Simulation summary

r2SCAN+rVV10 predicts that ZnC2O4·4H2O in P3121 has a mean phonon frequency (Zn) of 173 cm-1, a mean phonon frequency (H) of 1679 cm-1, a mean phonon frequency (C) of 968 cm-1 and a mean phonon frequency (O) of 443 cm-1.
r2SCAN meta-GGA gives K2B12H12 in Fm-3 a mean phonon frequency (K) of 92 cm-1, a mean phonon frequency (B) of 721 cm-1 and a mean phonon frequency (H) of 1382 cm-1.
r2SCAN+U+rVV10 gives Bi3Mn4O12(NO3) in P312 a mean phonon frequency (Bi) of 106 cm-1, a mean phonon frequency (Mn) of 347 cm-1, a mean phonon frequency (N) of 920 cm-1 and a mean phonon frequency (O) of 453 cm-1.
r2SCAN meta-GGA predicts that LiNbO3-type LiOsO3 in R3c has a mean phonon frequency (Li) of 371 cm-1, a mean phonon frequency (Os) of 192 cm-1 and a mean phonon frequency (O) of 457 cm-1.
r2SCAN+rVV10 gives Ag2CdSiSe3S in Cm a mean phonon frequency (Ag) of 72 cm-1, a mean phonon frequency (Cd) of 92 cm-1, a mean phonon frequency (Si) of 359 cm-1, a mean phonon frequency (Se) of 152 cm-1 and a mean phonon frequency (S) of 261 cm-1.
r2SCAN meta-GGA gives Sb2O(SO4)2 in P41212 a mean phonon frequency (Sb) of 138 cm-1, a mean phonon frequency (S) of 673 cm-1 and a mean phonon frequency (O) of 482 cm-1.
r2SCAN meta-GGA predicts that double perovskite Sr2YTaO6 has a mean phonon frequency (Sr) of 130 cm-1, a mean phonon frequency (Y) of 207 cm-1, a mean phonon frequency (Ta) of 179 cm-1 and a mean phonon frequency (O) of 393 cm-1.
r2SCAN meta-GGA predicts that LiSr2NH2 in Pnma has a mean phonon frequency (Li) of 356 cm-1, a mean phonon frequency (Sr) of 125 cm-1, a mean phonon frequency (N) of 351 cm-1 and a mean phonon frequency (H) of 693 cm-1.
r2SCAN+U gives CoGaTeO6 in P42nm a mean phonon frequency (Co) of 340 cm-1, a mean phonon frequency (Ga) of 241 cm-1, a mean phonon frequency (Te) of 262 cm-1 and a mean phonon frequency (O) of 512 cm-1.
r2SCAN meta-GGA predicts that KLiSi2O5 in P21 has a mean phonon frequency (K) of 106 cm-1, a mean phonon frequency (Li) of 447 cm-1, a mean phonon frequency (Si) of 594 cm-1 and a mean phonon frequency (O) of 509 cm-1.
r2SCAN+rVV10 predicts that In2Se2S in I41md has a mean phonon frequency (In) of 123 cm-1, a mean phonon frequency (Se) of 146 cm-1 and a mean phonon frequency (S) of 205 cm-1.
r2SCAN meta-GGA predicts that CaPdSi in P21/c has a mean phonon frequency (Ca) of 173 cm-1, a mean phonon frequency (Pd) of 119 cm-1 and a mean phonon frequency (Si) of 262 cm-1.
r2SCAN meta-GGA gives cubic ZrOS a mean phonon frequency (Zr) of 202 cm-1, a mean phonon frequency (O) of 435 cm-1 and a mean phonon frequency (S) of 269 cm-1.
r2SCAN meta-GGA gives Ti3GaC2 in P63/mmc a mean phonon frequency (Ti) of 298 cm-1, a mean phonon frequency (Ga) of 129 cm-1 and a mean phonon frequency (C) of 602 cm-1.
r2SCAN+rVV10 predicts that ZrTe5 in Cmcm has a mean phonon frequency (Zr) of 174 cm-1 and a mean phonon frequency (Te) of 99 cm-1.
r2SCAN+rVV10 predicts that HfNBr in Pmmn has a mean phonon frequency (Hf) of 154 cm-1, a mean phonon frequency (N) of 565 cm-1 and a mean phonon frequency (Br) of 116 cm-1.
r2SCAN+rVV10 gives Rb2CuVS4 in Fddd a mean phonon frequency (Rb) of 74 cm-1, a mean phonon frequency (Cu) of 142 cm-1, a mean phonon frequency (V) of 319 cm-1 and a mean phonon frequency (S) of 237 cm-1.
r2SCAN+rVV10 predicts that AsSeS in P21 has a mean phonon frequency (As) of 160 cm-1, a mean phonon frequency (Se) of 134 cm-1 and a mean phonon frequency (S) of 221 cm-1.
r2SCAN+rVV10 predicts that C4H2KN3O in P21/c has a mean phonon frequency (K) of 125 cm-1, a mean phonon frequency (C) of 856 cm-1, a mean phonon frequency (O) of 487 cm-1, a mean phonon frequency (N) of 563 cm-1 and a mean phonon frequency (H) of 1709 cm-1.
r2SCAN+U predicts that MgMnTeO6 in P-31c has a mean phonon frequency (Mg) of 259 cm-1, a mean phonon frequency (Mn) of 359 cm-1, a mean phonon frequency (Te) of 255 cm-1 and a mean phonon frequency (O) of 493 cm-1.
r2SCAN meta-GGA predicts that chalcomenite (CuSeO3·2H2O) has a mean phonon frequency (Cu) of 203 cm-1, a mean phonon frequency (H) of 1676 cm-1, a mean phonon frequency (Se) of 251 cm-1 and a mean phonon frequency (O) of 423 cm-1.
r2SCAN meta-GGA gives orthorhombic Gd2Mo3O12 a mean phonon frequency (Gd) of 130 cm-1, a mean phonon frequency (Mo) of 302 cm-1 and a mean phonon frequency (O) of 424 cm-1.
r2SCAN meta-GGA gives half-Heusler ZrNiGe in F-43m a mean phonon frequency (Zr) of 189 cm-1, a mean phonon frequency (Ni) of 210 cm-1 and a mean phonon frequency (Ge) of 186 cm-1.
r2SCAN+rVV10 predicts that Hg2CdTe2Se in Cmc21 has a mean phonon frequency (Hg) of 58 cm-1, a mean phonon frequency (Cd) of 95 cm-1, a mean phonon frequency (Te) of 109 cm-1 and a mean phonon frequency (Se) of 144 cm-1.
r2SCAN meta-GGA gives CaMgSnO4 in Imma a mean phonon frequency (Ca) of 251 cm-1, a mean phonon frequency (Mg) of 301 cm-1, a mean phonon frequency (Sn) of 207 cm-1 and a mean phonon frequency (O) of 428 cm-1.
r2SCAN+rVV10 gives PtS2 in R-3m a mean phonon frequency (Pt) of 154 cm-1 and a mean phonon frequency (S) of 299 cm-1.
r2SCAN meta-GGA gives CaGa2S4 in Fddd a mean phonon frequency (Ca) of 139 cm-1, a mean phonon frequency (Ga) of 186 cm-1 and a mean phonon frequency (S) of 252 cm-1.
r2SCAN meta-GGA gives marcasite-type NiSb2 a mean phonon frequency (Ni) of 200 cm-1 and a mean phonon frequency (Sb) of 125 cm-1.
r2SCAN+rVV10 gives Sc3In3HfSe8 in R-3m a mean phonon frequency of 130 cm-1, a Debye temperature of the mean phonon frequency of 248 K, a widest phonon gap of 0 cm-1, a zero point energy of 24.1 meV/atom and an isochoric specific heat at 298 K of 0.279 J/(g K).
r2SCAN meta-GGA predicts that AgRu2(P2O7)2 in P-1 has a mean phonon frequency of 492 cm-1, a Debye temperature of the mean phonon frequency of 944 K, a widest phonon gap of 139 cm-1, a zero point energy of 91.5 meV/atom and an isochoric specific heat at 298 K of 0.514 J/(g K).
r2SCAN meta-GGA gives Na3LiWO5 in P-1 a mean phonon frequency (Na) of 224 cm-1, a mean phonon frequency (Li) of 354 cm-1, a mean phonon frequency (W) of 185 cm-1 and a mean phonon frequency (O) of 443 cm-1.
r2SCAN+rVV10 gives InF4 in C2/m a mean phonon frequency (In) of 172 cm-1 and a mean phonon frequency (F) of 295 cm-1.